| Formula | Space group | System | Theory | Remark | E − E(most stable terrace site) [eV] |
|---|---|---|---|---|---|
| Cu | Fm-3m | adsorbed atomic Si on the (111) surface, unreconstructed, with the A step (close-packed, with a square microfacet), on the vicinal (557) surface with terraces 12.4 Å wide, one Si per 7.6 Å of step, with Si at the step, bonded to 2 Cu of the step's foot, 2 Cu of the step's edge and 1 Cu of the terrace | PBEsol | not checked against measurements | -1.05 |